CuNi3 in C2/m / r²SCAN / width of the hyperbolic region: 0.00 eV / mean ε2 over 800–2500 nm (interband only, no Drude term): 42
Al4AuBa2Si3 in P-4m2 / r²SCAN / width of the hyperbolic region: 0.18 eV / mean ε2 over 800–2500 nm (interband only, no Drude term): 32
La2Ge2Se in R-3m / r2SCAN+rVV10 / width of the hyperbolic region: 0.00 eV / mean ε2 over 800–2500 nm (interband only, no Drude term): 28
BiPt8Ca3 in R3m / r²SCAN / width of the hyperbolic region: 0.00 eV / mean ε2 over 800–2500 nm (interband only, no Drude term): 44
GaLa4TeS2 in P2/m / r2SCAN+rVV10 / width of the hyperbolic region: 0.00 eV / mean ε2 over 800–2500 nm (interband only, no Drude term): 22
CuMg3Ca4 in P4/mmm / r²SCAN / width of the hyperbolic region: 0.00 eV / mean ε2 over 800–2500 nm (interband only, no Drude term): 10
Cu2Ni5SiB2 in P4/mbm / r²SCAN / width of the hyperbolic region: 0.00 eV / mean ε2 over 800–2500 nm (interband only, no Drude term): 49
IrMo3Nb4 in Pmmm / r²SCAN / width of the hyperbolic region: 0.00 eV / mean ε2 over 800–2500 nm (interband only, no Drude term): 54
Zn11IrHf in C2/m / r²SCAN / width of the hyperbolic region: 0.00 eV / mean ε2 over 800–2500 nm (interband only, no Drude term): 51
Cu10ScLa in Pmmm / r²SCAN / width of the hyperbolic region: 0.00 eV / mean ε2 over 800–2500 nm (interband only, no Drude term): 40
RhAl5 in Pmma / r²SCAN / width of the hyperbolic region: 0.00 eV / mean ε2 over 800–2500 nm (interband only, no Drude term): 48
Sn3Au4Ba2Sb in P-4m2 / r²SCAN / width of the hyperbolic region: 0.00 eV / mean ε2 over 800–2500 nm (interband only, no Drude term): 33
Y4RuIr2 in R-3m / r²SCAN / width of the hyperbolic region: 0.00 eV / mean ε2 over 800–2500 nm (interband only, no Drude term): 39
Pd4Mg3Sc in P4/mmm / r²SCAN / width of the hyperbolic region: 0.00 eV / mean ε2 over 800–2500 nm (interband only, no Drude term): 40
ordered PtIn0.5Ga0.5 in Pmmn / r²SCAN / width of the hyperbolic region: 0.00 eV / mean ε2 over 800–2500 nm (interband only, no Drude term): 20
Y2RuSi in P21/m / r²SCAN / width of the hyperbolic region: 0.00 eV / mean ε2 over 800–2500 nm (interband only, no Drude term): 43
Au4Ca3 in R-3 / r²SCAN / width of the hyperbolic region: 0.00 eV / mean ε2 over 800–2500 nm (interband only, no Drude term): 31
Au3RhCa4 in R-3m / r²SCAN / width of the hyperbolic region: 0.00 eV / mean ε2 over 800–2500 nm (interband only, no Drude term): 22
AlZn2 in P-3m1 / r²SCAN / width of the hyperbolic region: 0.00 eV / mean ε2 over 800–2500 nm (interband only, no Drude term): 86
BaTaS3 in P63/mmc / r²SCAN / width of the hyperbolic region: 0.48 eV / mean ε2 over 800–2500 nm (interband only, no Drude term): 3.9
AlGa2PtLa in Imm2 / r²SCAN / width of the hyperbolic region: 0.00 eV / mean ε2 over 800–2500 nm (interband only, no Drude term): 37
ZnCu3Y4 in Pmmm / r²SCAN / width of the hyperbolic region: 0.00 eV / mean ε2 over 800–2500 nm (interband only, no Drude term): 31
Ni2In-type InCu2 / r²SCAN / width of the hyperbolic region: 0.00 eV / mean ε2 over 800–2500 nm (interband only, no Drude term): 13
In2Ag2Mg5 in Cmce / r²SCAN / width of the hyperbolic region: 0.00 eV / mean ε2 over 800–2500 nm (interband only, no Drude term): 62